First-principles data

tetragonal Al₄Fe₅In (P4/mmm) / GGA-PBEsol / electronic density of states near the Fermi level (within about 0.2 eV): 1.143 states/eV per atom / spin polarisation near the Fermi level: -62.28 % / highest spin moment of any atom: 1.981 Bohr magnetons / orbital moment m_orb of the most strongly magnetic element: 0.055 Bohr magnetons
hexagonal AgCu₇ (P6̄m2), at 12 GPa / SCAN / electronic density of states near the Fermi level (within about 0.2 eV): 0.298 states/eV per atom
hexagonal AlMnPt (P6₃/mmc) / GGA-PBEsol / electronic density of states near the Fermi level (within about 0.2 eV): 0.587 states/eV per atom / spin polarisation near the Fermi level: -37.95 % / highest spin moment of any atom: 3.167 Bohr magnetons
Sc4IrAu2Zn (R-3m) / LDA / electronic density of states near the Fermi level (within about 0.2 eV): 0.736 states/eV per atom
tetragonal FeInNV₂ (P4/mmm) / PBEsol+SOC / electronic density of states near the Fermi level (within about 0.2 eV): 0.906 states/eV per atom / highest spin moment of any atom: 1.753 Bohr magnetons / largest orbital moment magnitude on any atom: 0.078 Bohr magnetons
Rh2Cu3Pt3 (C222) / LDA / electronic density of states near the Fermi level (within about 0.2 eV): 1.259 states/eV per atom
tetragonal Hf₃Te₂ (I4/mmm), +2.25% uniaxial strain along [100] / r²SCAN / electronic density of states near the Fermi level (within about 0.2 eV): 0.400 states/eV per atom
tetragonal Ag₂VZn₅ (I4/mmm), on the lattice of VAu5Ag2 / HSE / electronic density of states near the Fermi level (within about 0.2 eV): 0.319 states/eV per atom / spin polarisation near the Fermi level: -28.38 % / highest spin moment of any atom: 2.236 Bohr magnetons
quaternary Heusler MnFeCoGa (F-43m), +1.5% biaxial strain in the (001) plane / OFR2 (remark: doubtful) / electronic density of states near the Fermi level (within about 0.2 eV): 0.646 states/eV per atom / average vF: 1.289 10⁵ m/s / spin polarisation near the Fermi level: 85.63 % / highest spin moment of any atom: 2.832 Bohr magnetons
orthorhombic LaNiSn₂ (Cmcm) / r²SCAN / electronic density of states near the Fermi level (within about 0.2 eV): 0.448 states/eV per atom
Nb6Pd3Au (Amm2) / MS0 (remark: doubtful) / electronic density of states near the Fermi level (within about 0.2 eV): 0.810 states/eV per atom
tetragonal Ag₃PtSc₄ (P4/mmm) / WC / electronic density of states near the Fermi level (within about 0.2 eV): 0.822 states/eV per atom
tetragonal CrRh₂ (I4/mmm) / r²SCAN / electronic density of states near the Fermi level (within about 0.2 eV): 0.938 states/eV per atom / average vF: 4.583 10⁵ m/s / modulus of rigidity (Hill average): 141.9 GPa / E_VRH: 363.1 GPa / stiffness matrix element C11: 530.5 GPa / stiffness matrix element C12: 107.4 GPa
AlCo3 (Pm-3m), spins parallel / GGA-PBEsol / electronic density of states near the Fermi level (within about 0.2 eV): 1.602 states/eV per atom / average vF: 1.568 10⁵ m/s / spin polarisation near the Fermi level: -75.69 % / highest spin moment of any atom: 1.285 Bohr magnetons
trigonal V₅W₄ (P3̄m1) / OFR2 / electronic density of states near the Fermi level (within about 0.2 eV): 0.988 states/eV per atom
orthorhombic GaSbSc₂ (Cmcm), -1.2% uniaxial strain along [001] / GGA-PBEsol / electronic density of states near the Fermi level (within about 0.2 eV): 0.527 states/eV per atom / strain-induced change in total energy: 0.911 meV/atom / uniaxial stress (tension positive): -0.997 GPa